DFT results

hydroxylated monoclinic HfO2(-111), with 2.3 terminal OH and 2.3 bridging OH per nm², surface Hf atom (bonded to 6 O, and to O of the adsorbate; 1.8 Å below the adsorbate-free surface's top heavy atom) beside the adsorbed product of the step O-H* + O-Ti(OiPr)3* → (O)2Ti(OiPr)2* + iPrOH (earlier: Ti(OiPr)4 binds at O-H and loses OiPr as iPrOH), coverage 0.76 per nm² by HSE06 ΔSCF on r2SCAN+rVV10 geometries (remark: its lab check passed, but had no case like this; its calibration, in a metal, may not carry over; the product may have lower forms; less sure for a transition metal in a compound) -> binding energy E_b of the hafnium 4f7/2 level with respect to the vacuum level of the surface without adsorbates (calibrated to one measured line) 21.41 eV